r2SCAN+rVV10 gives monoclinic C28H22CuF12N8OP2 (#5) a mean Bader charge (F) of -0.83 e. r2SCAN+U+rVV10 shifted to the HSE06 gap gives monoclinic Mn(HSO4)2·H2O (#14) a refractive index at 589 nm (perpendicular to the ab plane) of 1.58, a refractive index at 589 nm (along a) of 1.62 and a refractive index at 589 nm (along b) of 1.62. DFT-r2SCAN predicts that rhombohedral BaNb(BO3)2 (#148) has a volume of 13 Å³/atom. DFT-r2SCAN gives U2PtAl3 (P63/mmc) a states at Fermi level with spin-orbit coupling of 1.13 per eV per atom.